DFT results

## ZrVS3Se (Cm)
r2SCAN+D3(BJ) results
average V-site bond length (6 nearest neighbors): 2.452 Å

## MoVTi2C4 (P2/m)
r2SCAN meta-GGA results
average V-site bond length (6 nearest neighbors): 2.118 Å

## VBi2CuO6 (C2/m)
r2SCAN meta-GGA results
remark: doubtful: a missing or small moment may come from starting with too little spin, or none
average V-site bond length (6 nearest neighbors): 1.902 Å

## W2VN3 (Cm)
r2SCAN meta-GGA results
average V-site bond length (6 nearest neighbors): 2.138 Å

## VZrSe4 (C2/m)
r2SCAN+rVV10 results
average V-site bond length (6 nearest neighbors): 2.550 Å

## SnVS3Se (Pm)
r2SCAN+D3(BJ) results
average V-site bond length (6 nearest neighbors): 2.436 Å